hydroxylated monoclinic HfO2(-111) with 2.3 terminal and 2.3 bridging OH/nm², reaction O-H* + Fe(iPr-amd)2 → O-Fe(iPr-amd)* + HiPr-amd (first ligand exchange; iPr-amd = N,N'-diisopropylacetamidinato), cell cross-section 1.31 nm² parallel to the surface by r2SCAN+rVV10 (remark: crowded by its periodic images) -> Bader charge of the reacting H atom at the transition state 0.56 e, Bader charge of the reacting Fe atom at the transition state 1.36 e
H-covered InN(0001)-2×2 with N adatoms, reaction NH2(g) + H* → NH3(g) (abstraction by a radical) at a surface N adatom, 1.30 nm² cell by r2SCAN+rVV10 -> Bader charge of the reacting H atom at the transition state 0.50 e
bare cubic TaN(100), distorted, etch step *NH2 + *NH → *N + NH3(g) (NH3 forming from NH2 and a neighbouring NH; once the site has reacted with 3 HCl), simulation cell with a 1.54 nm² cross-section parallel to the surface by r2SCAN+rVV10 (remark: its electronic state is in doubt; other bonds change too; the ideal slab's distortion is peculiar to this cell; the reference surface relaxed to a lower form; the saddle covers only a later part of the step) -> Bader charge of the reacting H atom at the transition state 0.49 e
hydroxylated α-Al2O3(0001), with 15.3 bridging OH per nm², reaction O-H* + TiF4 → O-TiF3* + HF (first ligand exchange), 1.37 nm² cell by r2SCAN+rVV10 (remark: charges from the smooth valence density) -> Bader charge of the reacting H atom at the transition state 0.69 e, Bader charge of the reacting Ti atom at the transition state 2.43 e, Bader charge of the reacting F atom at the transition state -0.76 e